RPBE//rev-vdW-DF2 run on Ru(CH2CHCH2)2(cod) adsorbed on Ru(0001) precovered with 7.5 O per nm², 1.59 nm² cell, cod: 1,5-cyclooctadiene (remark: the same calculation in rev-vdW-DF2 missed its lab check on clean surfaces) finished: adsorption energy (negative if bound) = 0.31 eV
r2SCAN+rVV10 run on aniline adsorbed on GaN(10-10), with one OH on each top Ga and one H on each top N, adsorbed without dissociation, 1.01/nm² (remark: not checked against measurements) finished: adsorption energy (negative if bound) = -0.77 eV
RPBE//rev-vdW-DF2 run on CH3CCH adsorbed on Al/Cu-terminated θ-CuAl2(101) (remark: the same calculation in rev-vdW-DF2 missed its lab check) finished: adsorption energy (negative if bound) = -1.22 eV, formation energy (against CH4(g) and H2(g)) = 3.75 eV
optB88-vdW//rev-vdW-DF2 run on SiHCl3 adsorbed on Si-terminated IrSi(011) (b < a < c) precovered with 7.6 Si nm⁻², A = 1.57 nm² (remark: the same calculation in rev-vdW-DF2 missed its lab check on clean surfaces) finished: adsorption energy (negative if bound) = -0.54 eV, change in adsorption energy from the clean surface (positive if weaker) = 0.00 eV
optB88-vdW//rev-vdW-DF2 run on H2O2 on iridium(111) with a Me-amd precoverage of 2.5 per nm², 1.61 nm² cell, Me-amd: N,N'-dimethylacetamidinate (remark: the same calculation in rev-vdW-DF2 missed its lab check on clean surfaces) finished: adsorption energy (negative if bound) = -0.95 eV
HSE06-D3//r2SCAN+rVV10 run on HBr adsorbed on β-Si3N4(0001) with 6.0 Si-H and 6.0 NH per nm², coverage 0.67 per nm², intact (remark: not checked against measurements; at best metastable, as a reacted form is lower in r2SCAN+rVV10) finished: adsorption energy (negative if bound) = -0.38 eV
optB88-vdW//rev-vdW-DF2 run on Si2H6 on the Si-terminated (112) surface of tetragonal MoSi2 bearing 1.8 C6H6 species per nm², A = 1.65 nm² (remark: the same calculation in rev-vdW-DF2 missed its lab check on clean surfaces) finished: adsorption energy (negative if bound) = -0.63 eV
RPBE-D3//r2SCAN+rVV10 run on AlN(0001) with three F for every four top Al atoms and adsorbed WF6, adsorbed without dissociation, 1.00/nm² (remark: not checked against measurements; the slab has an unscreened polarization field; a bond of the surface opens) finished: adsorption energy (negative if bound) = -1.50 eV
rev-vdW-DF2//r2SCAN+rVV10 run on GeH4 on hydroxylated bixbyite In2O3(111) with 3.4 bridging OH per nm², adsorbed without dissociation, 0.56/nm² (remark: not checked against measurements) finished: adsorption energy (negative if bound) = -0.30 eV
RPBE//rev-vdW-DF2 run on SiHCl3/CoSi(100) adsorption system (Co/Si-terminated, 3.4 CO/nm² preadsorbed), A = 1.17 nm² (remark: the same calculation in rev-vdW-DF2 missed its lab check on clean surfaces; an adsorbed state may be short-lived) finished: adsorption energy (negative if bound) = -0.28 eV
optB88-vdW//rev-vdW-DF2 run on Mo(PF3)6 on I/Mo(110) at an I precoverage of 3.4 atoms/nm², A = 1.75 nm² (remark: the same calculation in rev-vdW-DF2 missed its lab check on clean surfaces; a ligand is bound by another atom than usual) finished: adsorption energy (negative if bound) = -1.07 eV
r2SCAN+rVV10//rev-vdW-DF2 run on MoI4 adsorbed on Si-terminated Mo3Si(110) precovered with 8.9 Si per nm², 1.35 nm² cell (remark: the same calculation in rev-vdW-DF2 missed its lab check on clean surfaces) finished: adsorption energy (negative if bound) = -2.71 eV
HSE06-D3//r2SCAN+rVV10 run on W(NtBu)2(NMe2)2 adsorbed on bare MgO(100), adsorbed without dissociation, 0.57/nm² (remark: not checked against measurements) finished: adsorption energy (negative if bound) = -2.18 eV
r2SCAN+rVV10//rev-vdW-DF2 run on Br adatom on Br-precovered (7.9 per nm²), Si-terminated TaSi2(10-12), A = 1.53 nm² (remark: the same calculation in rev-vdW-DF2 missed its lab check on clean surfaces; the surface itself rearranges; the layer rearranges into a higher form than its reference, and a lower one may exist; an adsorbed state may be short-lived; the layer has a lower arrangement that the search missed; may include a further rebuilding of the surface) finished: adsorption energy (negative if bound) = -1.68 eV, change in adsorption energy from the clean surface (positive if weaker) = 1.60 eV
r2SCAN+rVV10//rev-vdW-DF2 run on CO on Rh(211) in the presence of 9.4 nm⁻² of preadsorbed CO, A = 1.07 nm² (remark: the same calculation in rev-vdW-DF2 missed its lab check on clean surfaces; the slab's lower magnetic state isn't used) finished: adsorption energy (negative if bound) = -1.79 eV, change in adsorption energy from the clean surface (positive if weaker) = 0.58 eV
rev-vdW-DF2 run on Al(Me-amd)Cl2 adsorbed on Al-terminated Ni2Al3(10-11), Me-amd: N,N'-dimethylacetamidinate (remark: this method missed its lab check) finished: adsorption energy (negative if bound) = -2.71 eV, formation energy (against Al(s), CH4(g), NH3(g), HCl(g) and H2(g)) = -1.77 eV
optB88-vdW//rev-vdW-DF2 run on AlI adsorbed on the P-precovered (7.9 nm⁻²), Al/Rh-terminated RhAl(110) surface, A = 1.01 nm² (remark: the same calculation in rev-vdW-DF2 missed its lab check on clean surfaces; the surface itself rearranges; the layer rearranges into a lower form than its reference; the search may have missed a lower arrangement of the layer) finished: adsorption energy (negative if bound) = -2.28 eV, change in adsorption energy from the clean surface (positive if weaker) = 0.76 eV
RPBE-D3//r2SCAN+rVV10 run on SiH2(NHtBu)2 adsorbed on fluorinated bixbyite Y2O3(111), with 3.1 bridging F per nm², adsorbed without dissociation, 0.52/nm² (remark: not checked against measurements) finished: adsorption energy (negative if bound) = -1.70 eV
r2SCAN+rVV10//rev-vdW-DF2 run on Ti(CH3)2Cp2 adsorbed on Si-terminated C54-TiSi2(111) precovered with 8.8 Cl per nm², 1.82 nm² cell (remark: the same calculation in rev-vdW-DF2 missed its lab check on clean surfaces; the surface itself rearranges; the layer rearranges into a lower form than its reference; may include a further rebuilding of the surface) finished: adsorption energy (negative if bound) = -0.86 eV
RPBE-D3//r2SCAN+rVV10 run on Sn(NMe2)4 adsorbed on hydroxylated β-Ga2O3(010), with 5.8 terminal OH and 5.8 bridging OH per nm², adsorbed without dissociation, 0.73/nm² (remark: not checked against measurements) finished: adsorption energy (negative if bound) = -1.20 eV
HSE06-D3//r2SCAN+rVV10 run on iPrOH adsorbed on Si(100)-(2×1), with one F on each dimer atom, adsorbed without dissociation, 0.85/nm² (remark: not checked against measurements) finished: adsorption energy (negative if bound) = -0.55 eV
r2SCAN+rVV10//rev-vdW-DF2 run on HF on the Si-terminated (10-12) surface of NbSi2 precovered with 16.3 F/nm², A = 1.53 nm² (remark: the same calculation in rev-vdW-DF2 missed its lab check on clean surfaces; the surface itself rearranges; the layer has a lower arrangement that the search missed; may include a further rebuilding of the surface) finished: adsorption energy (negative if bound) = -0.32 eV, change in adsorption energy from the clean surface (positive if weaker) = -0.08 eV
RPBE//rev-vdW-DF2 run on adsorbed CH2CCH2 on the Si-terminated (111) surface of NiSi2 at a preadsorbed Si coverage of 2.6 atoms nm⁻², A = 1.15 nm² (remark: the same calculation in rev-vdW-DF2 missed its lab check on clean surfaces; the surface itself rearranges) finished: adsorption energy (negative if bound) = -1.28 eV, change in adsorption energy from the clean surface (positive if weaker) = -0.11 eV
rev-vdW-DF2//r2SCAN+rVV10 run on O2 adsorbed on bare α-Al2O3(1-102), coverage 0.82 per nm², intact (remark: not checked against measurements) finished: adsorption energy (negative if bound) = -0.22 eV
ωB97M-V//r2SCAN+rVV10 run on hexafluoroacetylacetone (enol) adsorbed on bare hexagonal La2O3(0001), adsorbed without dissociation, 0.83/nm² (remark: not checked against measurements) finished: adsorption energy (negative if bound) = -2.53 eV
RPBE-D3//r2SCAN+rVV10 run on Mo(CO)6 on rutile TiO2(110) with a chlorinated surface of 2.6 terminal and 2.6 bridging Cl per nm², adsorbed without dissociation, 0.87/nm² (remark: not checked against measurements; depends on the slab's thickness) finished: adsorption energy (negative if bound) = -0.64 eV
RPBE//rev-vdW-DF2 run on atomic I adsorbed on Ru/Si-terminated CsCl-type RuSi(110) precovered with 14.4 Si per nm², A = 0.97 nm² (remark: the same calculation in rev-vdW-DF2 missed its lab check on clean surfaces; the surface itself rearranges) finished: adsorption energy (negative if bound) = -2.03 eV, change in adsorption energy from the clean surface (positive if weaker) = 0.09 eV
RPBE-D3//r2SCAN+rVV10 run on CH4 on an isolated monolayer of MoSe2, adsorbed without dissociation, 0.66/nm² (remark: not checked against measurements) finished: adsorption energy (negative if bound) = -0.15 eV
rev-vdW-DF2 run on Si3H8 on Si-terminated CoSi2(111) with a preadsorbed CO density of 3.6 × 10¹⁴ cm⁻², A = 1.12 nm² (remark: this method missed its lab check on clean surfaces) finished: adsorption energy (negative if bound) = -0.49 eV, change in adsorption energy from the clean surface (positive if weaker) = 0.03 eV
RPBE-D3//r2SCAN+rVV10 run on Sn(NMe2)4 adsorbed on Ge(100)-(2×1), with one H on each dimer atom, coverage 0.78 per nm², intact (remark: not checked against measurements; at best metastable, as a reacted form is lower in r2SCAN+rVV10) finished: adsorption energy (negative if bound) = -0.63 eV
optB88-vdW//rev-vdW-DF2 run on TiI4 on the Al-terminated (110) surface of Al3Ti precovered with 17.1 H/nm², A = 1.4 nm² (remark: the same calculation in rev-vdW-DF2 missed its lab check on clean surfaces; the surface itself rearranges; the layer rearranges into a higher form than its reference, and a lower one may exist; an adsorbed state may be short-lived; it may split as it lands; the search may have missed a lower arrangement of the layer) finished: adsorption energy (negative if bound) = -1.61 eV, change in adsorption energy from the clean surface (positive if weaker) = 0.80 eV
HSE06-D3//r2SCAN+rVV10 run on CF4 on an isolated monolayer of WSe2, adsorbed without dissociation, 0.66/nm² (remark: not checked against measurements) finished: adsorption energy (negative if bound) = -0.18 eV